Calculations on YTaReZn (space group F4̄3m, no. 216) (on the lattice of ScTaReZn) with PBEsol yield an average distance from each atom to its closest neighbor of 2.767 angstrom and a mean bond length between the Y site and its 8 nearest neighbours of 2.767 angstrom. Calculations on Mg₂SnHgO₄ (space group R3m, no. 160) (on the lattice of Mg2GeHgO4) with PBE+D3(BJ) yield an average distance from each atom to its closest neighbor of 2.106 angstrom and a mean bond length between the Sn site and its 6 nearest neighbours of 2.151 angstrom. With PBEsol, we obtain for CrN (space group I4/mmm, no. 139) (+2% uniaxial strain along [001], other dimensions held) an average distance from each atom to its closest neighbor of 2.039 angstrom, a shortest center-to-vertex distance in the Cr coordination polyhedron of 2.039 angstrom and a distance from Cr to its farthest first-shell neighbor of 2.070 angstrom. Calculations on Sc₃GaN₄ (space group Pm, no. 6) (on the lattice of In3GaN4) with PBE yield an average distance from each atom to its closest neighbor of 2.097 angstrom and a mean bond length between the Sc site and its 4 nearest neighbours of 2.153 angstrom. With rev-vdW-DF2, we obtain for SnGe3S2Se2 (space group Pm) (+1.6% biaxial strain in the (001) plane, other dimensions held) an average distance from each atom to its closest neighbor of 2.536 angstrom, a shortest center-to-vertex distance in the Sn coordination polyhedron of 2.653 angstrom and a distance from Sn to its farthest first-shell neighbor of 2.771 angstrom. Calculations on InBi (space group P4/nmm) (+2.4% uniaxial strain along [001], other dimensions held) with PBE yield an average distance from each atom to its closest neighbor of 3.163 angstrom, a shortest center-to-vertex distance in the Bi coordination polyhedron of 3.163 angstrom and a distance from Bi to its farthest first-shell neighbor of 3.163 angstrom. With PBE, we obtain for Ti₂CoAuP₂ (space group Pmn2₁, no. 31) (on the lattice of Mn2CoAuP2) an average distance from each atom to its closest neighbor of 2.376 angstrom and an avg. 1NN shell distance (Ti site) of 2.819 angstrom. Calculations on CaRu₂PAs (space group I4mm, no. 107) (on the lattice of CaFe2PAs) with PBEsol yield an average distance from each atom to its closest neighbor of 2.414 angstrom and a mean bond length between the Ru site and its 4 nearest neighbours of 2.306 angstrom. With LDA, we obtain for Ge₃Si₃N₈ (space group C2, no. 5) (+4.5% shear strain between [010] and [001]) an average distance from each atom to its closest neighbor of 1.747 angstrom, a shortest center-to-vertex distance in the N coordination polyhedron of 1.710 angstrom and a distance from N to its farthest first-shell neighbor of 1.859 angstrom. Calculations on Tl₂Ga₂SeTe₃ (space group Fmm2, no. 42) (+2% biaxial strain in the (100) plane, other dimensions held) with PBEsol yield an average distance from each atom to its closest neighbor of 2.751 angstrom, a shortest center-to-vertex distance in the Se coordination polyhedron of 2.457 angstrom and a distance from Se to its farthest first-shell neighbor of 2.457 angstrom. Calculations on Zn₃As₂O₈ (space group C2/c, no. 15) (on the lattice of Zn3P2O8) with PBE yield an average distance from each atom to its closest neighbor of 1.767 angstrom and a mean bond length between the As site and its 4 nearest neighbours of 1.726 angstrom. Calculations on Ga₈Te₃Se₃S₂ (space group Cm, no. 8) (+4.5% uniaxial strain along [010], other dimensions held) with PBE+D3(BJ) yield an average distance from each atom to its closest neighbor of 2.485 angstrom, a shortest center-to-vertex distance in the Te coordination polyhedron of 2.657 angstrom and a distance from Te to its farthest first-shell neighbor of 2.677 angstrom. Calculations on AlBNAs (space group R3m, no. 160) (on the lattice of AlBNP) with PBEsol yield an average distance from each atom to its closest neighbor of 1.754 angstrom and a mean bond length between the As site and its 3 nearest neighbours of 1.999 angstrom. With PBEsol, we obtain for GaAlBi₂ (space group P3m1, no. 156) (-4.5% uniaxial strain along [0001], other dimensions held) an average distance from each atom to its closest neighbor of 2.692 angstrom, a shortest center-to-vertex distance in the Ga coordination polyhedron of 2.685 angstrom and a distance from Ga to its farthest first-shell neighbor of 2.712 angstrom. With PBE, we obtain for In3GaTe4 (space group I422) (+4.5% biaxial strain in the (001) plane, other dimensions held) an average distance from each atom to its closest neighbor of 3.041 angstrom, a shortest center-to-vertex distance in the In coordination polyhedron of 2.860 angstrom and a distance from In to its farthest first-shell neighbor of 3.710 angstrom. With r2SCAN, we obtain for GaSc5N6 (space group P-6m2) (+3% uniaxial strain along [0001], other dimensions held) an average distance from each atom to its closest neighbor of 2.125 angstrom, a shortest center-to-vertex distance in the N coordination polyhedron of 2.125 angstrom and a distance from N to its farthest first-shell neighbor of 2.347 angstrom. With LDA, we obtain for Mo₄IrPt₃ (space group Pmm2, no. 25) (-2.25% biaxial strain in the (001) plane, other dimensions held) an average distance from each atom to its closest neighbor of 2.647 angstrom, a shortest center-to-vertex distance in the Mo coordination polyhedron of 2.647 angstrom and a distance from Mo to its farthest first-shell neighbor of 2.791 angstrom. With PBEsol, we obtain for V₃PdCu₃Mg (space group P4mm, no. 99) (on the lattice of V3PdCu3Zn) an average distance from each atom to its closest neighbor of 2.541 angstrom and a mean bond length between the Mg site and its 12 nearest neighbours of 2.636 angstrom. Calculations on MgMnSe₂ (space group Cm, no. 8) (+1.5% biaxial strain in the (001) plane, other dimensions held) with PBE yield an average distance from each atom to its closest neighbor of 2.586 angstrom, a shortest center-to-vertex distance in the Se coordination polyhedron of 2.563 angstrom and a distance from Se to its farthest first-shell neighbor of 2.635 angstrom. Calculations on LaFeO₃ (space group Pm3̄m, no. 221) (on the lattice of LaAlO3) with PBEsol yield an average distance from each atom to its closest neighbor of 2.042 angstrom and a mean bond length between the Fe site and its 6 nearest neighbours of 1.886 angstrom. Calculations on Pt₂PdNiSi₄ (space group Pm, no. 6) (+3.6% shear strain between [100] and [010]) with PBEsol yield an average distance from each atom to its closest neighbor of 2.363 angstrom, a shortest center-to-vertex distance in the Pt coordination polyhedron of 2.348 angstrom and a distance from Pt to its farthest first-shell neighbor of 2.870 angstrom. With PBE, we obtain for murashkoite (FeP) (-1.5% biaxial strain in the (001) plane, other dimensions held) an average distance from each atom to its closest neighbor of 2.211 angstrom, a shortest center-to-vertex distance in the P coordination polyhedron of 2.211 angstrom and a distance from P to its farthest first-shell neighbor of 2.562 angstrom. With PBEsol, we obtain for a two-dimensional structure of Li₄OI₂ (+0.75% biaxial strain in its plane) an average distance from each atom to its closest neighbor of 2.198 angstrom, a vertical height h between the lowest and highest atoms of 4.708 angstrom, a shortest center-to-vertex distance in the Li coordination polyhedron of 1.845 angstrom and a distance from Li to its farthest first-shell neighbor of 2.022 angstrom. With r2SCAN, we obtain for YScIn2N4 (space group Cm) (+1.5% shear strain between [001] and [010]) an average distance from each atom to its closest neighbor of 2.290 angstrom, a shortest center-to-vertex distance in the In coordination polyhedron of 2.298 angstrom and a distance from In to its farthest first-shell neighbor of 2.397 angstrom. Calculations on Ba₃SrTa₂O₉ (space group P3̄m1, no. 164) (-4.5% biaxial strain in the (0001) plane, other dimensions held) with LDA yield an average distance from each atom to its closest neighbor of 2.117 angstrom, a shortest center-to-vertex distance in the O coordination polyhedron of 1.877 angstrom and a distance from O to its farthest first-shell neighbor of 2.024 angstrom. With PBE, we obtain for Ba₃SiSe (space group P3m1, no. 156) (on the lattice of Sr3SiSe) an average distance from each atom to its closest neighbor of 3.213 angstrom and a mean bond length between the Ba site and its 10 nearest neighbours of 3.557 angstrom. With PBEsol, we obtain for CdZnS2 (space group P3m1) (-3% biaxial strain in the (11-20) plane, other dimensions held) an average distance from each atom to its closest neighbor of 2.325 angstrom, a shortest center-to-vertex distance in the Cd coordination polyhedron of 2.441 angstrom and a distance from Cd to its farthest first-shell neighbor of 2.456 angstrom. With PBEsol, we obtain for In2PAs (space group P-4m2) (+1.6% biaxial strain in the (110) plane, other dimensions held) an average distance from each atom to its closest neighbor of 2.599 angstrom, a shortest center-to-vertex distance in the As coordination polyhedron of 2.642 angstrom and a distance from As to its farthest first-shell neighbor of 2.642 angstrom. With PBE, we obtain for HfZrO₄ (space group Pmmn, no. 59) (+2.4% biaxial strain in the (001) plane, other dimensions held) an average distance from each atom to its closest neighbor of 2.092 angstrom, a shortest center-to-vertex distance in the Hf coordination polyhedron of 2.088 angstrom and a distance from Hf to its farthest first-shell neighbor of 2.088 angstrom. Calculations on RuCuAl₄ (space group P4/mmm, no. 123) (+2% biaxial strain in the (001) plane, other dimensions held) with r2SCAN yield an average distance from each atom to its closest neighbor of 2.555 angstrom, a shortest center-to-vertex distance in the Al coordination polyhedron of 2.550 angstrom and a distance from Al to its farthest first-shell neighbor of 3.082 angstrom. With PBEsol, we obtain for Mn₅Si₃ (space group P6₃/mcm, no. 193) (on the lattice of Nb5Si3) an average distance from each atom to its closest neighbor of 2.554 angstrom and an avg. 1NN shell distance (Mn site) of 2.952 angstrom. Calculations on HfRuSi (space group F4̄3m, no. 216) (on the lattice of VRuSi) with PBEsol yield an average distance from each atom to its closest neighbor of 2.450 angstrom and a mean bond length between the Hf site and its 4 nearest neighbours of 2.450 angstrom.